First-principles data

We ran r²SCAN+rVV10 on a Cl atom (in ClH2Si; bonded to Si) of the adsorbed product of the step SiH2Cl2 → SiH2Cl* + Cl* on Au(111) (clean surface) (areal coverage of 0.86 per square nanometer) (remark: the real surface's full reconstruction is left out; the product may have lower forms) and found that its bond length d(Cl-Si) is 2.08 Å and its z − z(top heavy atom of the adsorbate-free surface) is 3.1 Å.
We ran r²SCAN+rVV10 on a Cl atom (in Cl5Si2; bonded to Si; one of 5 alike) of the adsorbed product of the step O-H* + Si2Cl6 → O-Si(SiCl3)Cl2* + HCl (SiCl3 = trichlorosilyl) on hydroxylated ZnO(101̄0) surface of wurtzite with 3.0 terminal OH, 3.0 bridging OH and 3.0 H₂O molecules per nm² (areal coverage of 0.75 per square nanometer) (remark: the product may have lower forms) and found that its bond length d(Cl-Si) is 2.06 Å and its z − z(top heavy atom of the adsorbate-free surface) is 2.4 Å.
When a surface Cl atom (bonded to Si, and to Al of the adsorbate; level with the adsorbate-free surface's top heavy atom) beside reacted AlMe2Cl (split into CH3AlCl2 (with Cl from the slab, on Cl) and CH3 (on Si)) on α-cristobalite SiO₂(101) surface with 4.9 Cl atoms per nm² (areal coverage of 0.61 per square nanometer) is calculated with r²SCAN+rVV10 (remark: other products may be lower), the bond length d(Cl-Si) is 2.07 Å and the Cl–Al(ads) bond length is 2.56 Å.